Formula & Space group & System & Theory & Remark & Result \\
\hline
amorphous In-Ga oxide (In:Ga = 1:5) & - & Ga atom (bonded to 4 O at 1.82 to 1.93 Å), defect-free, quenched sample 8 & DFT-r2SCAN & such values missed their lab check; a learned potential made the glass & quadrupole coupling C_Q of ⁷¹Ga 33.9 MHz; field-gradient asymmetry η 0.46 \\
cyclo[C(CH$_{3}$)CH$_{2}$CH$_{2}$CH$_{2}$CH](ads) on Ir(100) & - & - & RPBE//rev-vdW-DF2 & the same calculation in rev-vdW-DF2 missed its lab check & adsorption energy (negative if bound) -0.21 eV; formation energy (against CH4(g) and H2(g)) 5.77 eV \\
bare anatase TiO$_{2}$(101) slab & - & ordered monolayer of the phosphonic acid C11H23O3P (R-PO(OH)2 → RPO3H* + H*, R = undec-10-enyl, H* on a surface anion), 3.45 molecules per nm², 2 per cell & rev-vdW-DF2 & this kind of calculation missed its lab check & monolayer thickness (from the uncoated surface's top atom to the molecules', not counting H) 11.7 Å \\
isolated slab with 6 metal-atom layers built from bulk P42/nmc Hf$_{0.5}$Zr$_{0.5}$O$_{2}$ in the (101) orientation & - & indexed on a 3.6 × 3.6 × 5.2 Å cell, Hf and Zr in alternate planes, bare, doped with 2 Ga for Hf and 1 O vacancy per 45 Å² cell, dopants in the middle layers & r2SCAN+rVV10 & not checked against measurements; the doped film is only metastable; the k-mesh can miss a band edge & ionisation energy (face with the higher vacuum level) 7.12 eV; ionisation energy (face with the lower vacuum level) 7.03 eV; electron affinity (face with the higher vacuum level) 3.32 eV; electron affinity (face with the lower vacuum level) 3.22 eV; theoretical band gap (counting any surface states) 3.80 eV \\
protonolysis reaction SiHI$_{2}$N(CH$_{3}$)$_{2}$(g) + HI(g) → SiI$_{3}$N(CH$_{3}$)$_{2}$(g) + H$_{2}$(g) & - & - & ωB97M-V//ωB97X-D3(BJ) & - & reaction enthalpy at 298 K -59.6 kJ/mol; Gibbs energy of reaction at 100 °C and 1 bar -45.5 kJ/mol; Gibbs energy of reaction at 200 °C and 1 bar -41.6 kJ/mol; Gibbs energy of reaction at 300 °C and 1 bar -37.8 kJ/mol; Gibbs energy of reaction at 400 °C and 1 bar -34.2 kJ/mol \\
wurtzite AlN with Hf on 6.25% of the cation sites and compensating vacancies on 2.08% of the cation sites & - & (0001) film at -1% biaxial strain, one quasi-random Al44Hf3N48 cell, uniform polarization reversal through the layered hexagonal structure & DFT-PBEsol & not checked against measurements & switching barrier 386.4 meV per formula unit; energy of the reversed state relative to the start, with the dopants left in place 2.7 meV per formula unit; spontaneous polarization (half the charge switched along c) 132.1 μC/cm² \\
ordered Hf$_{0.5}$Zr$_{0.5}$O$_{2}$ & Pc & (N$_\text{O}$ + N$_\text{O}$) complex, polar orthorhombic phase, Hf and Zr in alternate (001) planes, charge +3, spin 1/2, on the O site with 2 Hf and 1 Zr at a mean 2.11 Å and the O site with 2 Hf and 2 Zr at a mean 2.19 Å, about C1 symmetry, nucleus: O with 2 Zr at 1.97 to 2.15 Å and 1 Hf at 2.09 Å, 3.07 Å from the atom with the most spin & PBEsol on HSE06 geometries & the sign means little, as η is near 1 & quadrupole coupling eQVzz/h of ¹⁷O 0.84 MHz \\
near-interface N_O plus H in an a-Al$_{2}$O$_{3}$/a-InGaZnO$_{4}$ stack & - & 2.7 Å into the amorphous InGaZnO4 from interface 2 & HISS & one site in one model; the passivant doesn't stay bonded at the defect; a nearby site is lower; a lower state of another sort isn't counted; includes a wider rearrangement of the stack; an unsure charge correction; its depth differs with its charge; the same calculation in HSE06 missed its lab check & transition level above valence band of amorphous InGaZnO4 (+6/+3) 2.07 eV \\